First-principles data

formula & case & theory & remark & result \\
\hline
amorphous In-Zn mixed oxide with a molar In-to-Zn ratio of 1:2 & In atom (neighbours O at 2.05, 2.13, 2.14, 2.17 and 2.26 Å; nearest metal Zn at 3.18 Å; 2.47 Å from the defect) at interstitial H (charge +1; as a hydroxyl; nearest metals In at 2.5 Å, In at 2.5 Å, In at 2.6 Å, In at 2.7 Å and In at 3.5 Å) & HSE06 ΔSCF on r2SCAN geometries & not checked against measurements; a learned potential made the glass; includes a lasting rearrangement of the glass; without the cell's charged background, about 0.2 eV higher per unit of positive charge & core-level In 3d binding-energy shift (relative to its element's mean in the defect-free film) 0.23 eV \\
CHCHCHCHCCH* + O* → CHCHCCHCCH* + OH* on Ir(100) & - & rev-vdW-DF2 & not checked against measurements & reaction energy (each species adsorbed separately) -0.12 eV \\
otherwise unpassivated Ge(001)-(2×1) & reaction PH* → P* + H* (decomposition of an adsorbed fragment; the group's H moves to a surface Ge atom that is bonded to its site) bridging neighbouring atoms of two dimers in one row (Ge and Ge), in-plane supercell area 2.56 nm² & HSE06-D3(BJ)//r2SCAN+rVV10 & r2SCAN+rVV10 missed its lab check on barriers; other bonds change too; the forward barrier counts from a state in which a bond has already changed; the surface rearranged as it relaxed & activation barrier (from the start of the path) 1.51 eV; reverse barrier 0.79 eV \\
Ge at the Σ3 (112)[1-10] symmetric tilt grain boundary in fcc Rh & substituting for Rh 1.4 Å from the boundary plane, one solute atom per 0.71 nm² & r²SCAN & this method missed its lab check & segregation energy from a substitutional site in bulk Rh (negative if bound) -0.34 eV \\